DFT results

Sr2Sb2O7 (space group Imma), -2.4% biaxial strain in the (001) plane by GGA-PBEsol -> volume 13.2 Å3/atom
tetragonal GaAlMn2LaSi (space group P4mm) by GGA-PBEsol -> elastic stiffness coefficient c13 57.33 GPa, elastic stiffness coefficient c33 156.4 GPa, elastic stiffness coefficient c44 36.02 GPa, largest on-site spin moment 0.805 Bohr magnetons, polycrystalline Poisson's ratio ν (Hill average) 0.282, longitudinal wave speed cL in a polycrystal 5.302 km/s
AlCl3 (space group R-3), at 6 GPa by vdW-DF2 -> calculated smallest direct gap 5.282 eV
Ba3MoO6 (space group C2/m) by GGA-PBEsol -> lowest q = 0 optical phonon frequency ν_opt (minus sign if imaginary) 56.92 1/cm, average ε∞ 4.955, directionally averaged long-wavelength refractive index 2.226
rhombohedral ordered Ga2P0.5Sb0.5Bi (space group R3m) by GGA-PBEsol -> volume 27.9 Å3/atom
W2AlC (space group Cm) by optB86b-vdW -> DOS within ~0.4 eV of EF 0.615 states/eV per atom
orthorhombic RhZnScO4 (space group Imma) by evGW0@r²SCAN -> calculated smallest direct gap 2.480 eV
tetragonal Cr2LaSi2C (space group P4/mmm), uniaxial strain ε = -1% along [001] by DFT-LDA -> DOS within ~0.2 eV of EF 0.695 states/eV per atom, E(ε) − E(0) 1.248 meV/atom, uniaxial stress (+ tensile, − compressive) -2.835 GPa
Ge6SiC (space group R3m), +1% uniaxial strain along [0001] by MACE-MPA-0 (machine-learned potential) (remark: without LO-TO splitting) -> highest phonon wavenumber at q = 0 (without LO–TO splitting) 532 1/cm
InAl2SbAs2 (space group Immm) by PET-OMAD-S (machine-learned potential) -> volume 21.4 Å3/atom
trigonal NbHfSi2C4 (space group P3m1), (0001) in-plane biaxial strain of -2.25% by r²SCAN -> lattice constant a 3.198 Å, c-axis lattice parameter 11.09 Å, crystal density 6.349 g/cm³, mean nearest-neighbour distance 1.962 Å, shortest C–X distance (X in the first shell) 1.881 Å, distance from carbon to the furthest atom in its first coordination sphere 2.074 Å
rhombohedral ordered Sc0.25In0.5Al0.25N (space group R3m) by DFT-LDA -> electron effective mass 0.35 m₀